Simulation summary

Pd8As2P (C2/m), (100) surface, 6.7 Å film / HSE06 hybrid DFT / calculated band gap 0.0 eV
InAl2Sb3 (010) surface (Imm2, orthorhombic), 20.0 Å thin film / TPSS / CBM depth below vacuum 4.1 eV
TaW2Mo (Fm-3m), (110) surface, 6.7 Å film / DFT (PBEsol) / density of states within about 0.2 eV of the Fermi energy 1.061 states/eV per atom
Al4PN3 (Pm-3m, cubic) / HSEsol / calculated band gap 1.6 eV
HfTi2SiC4 (P3m1) / HISS / calculated widest DOS gap near the Fermi level EF 1.713 eV / calculated energy separation between the highest filled and lowest empty states 1.713 eV
AgCuO2 (P63/mmc, hexagonal) / DFT (PBEsol) / density of states within about 0.4 eV of the Fermi energy 0.599 states/eV per atom / spin polarization ratio near the Fermi energy 13.99 % / maximum local spin moment 0.683 Bohr magnetons
Mg6SSe5 (P31m, trigonal) / HLE17 / mh* (harmonic average over directions) 0.790 m_e
RhPdAs (P-62m) / r2SCAN meta-GGA / ΔEf -0.5 eV atom⁻¹
Ti5Nb3N8 (P-1, triclinic), vanadium substituting for Nb (site 1 of 2), 1-in-6 replacement / PBEsol+DMFT / maximum long-time d-shell magnetic moment in the paramagnetic phase 1.685 Bohr magnetons / maximum instantaneous local moment of a d shell 2.308 Bohr magnetons
HfNiGe (10-10) surface (P63mc, hexagonal), 3.5 Å thin film / r2SCAN meta-GGA / vacuum work function 4.7 eV
AgCd2InS4 (I-42m, tetragonal), Al substituting for In (Al_In), 1-in-5 replacement / r2SCAN+rVV10 / ΔE_sub -1.4 eV
Ti5Te4 (I4/m, tetragonal) / WC / density of states within about 0.4 eV of the Fermi energy 0.827 states/eV per atom
Sc3Zr, (0001) slab, t ≈ 8 Å, outermost Sc atoms replaced with Hf / HSE12s / vacuum work function 4.4 eV
zinc-blende AlN, Co substituting for Al (Co_Al), 1-in-27 replacement / PBEsol+DMFT / maximum long-time d-shell magnetic moment in the paramagnetic phase 3.588 Bohr magnetons / maximum instantaneous local moment of a d shell 3.641 Bohr magnetons
Ag4Sn2Se5 (P-1, triclinic) / HSE06 hybrid DFT / density of states within about 0.4 eV of the Fermi energy 0.410 states/eV per atom
Au3TaSe3S (R3m, rhombohedral) / r2SCAN meta-GGA / ΔEf -0.4 eV atom⁻¹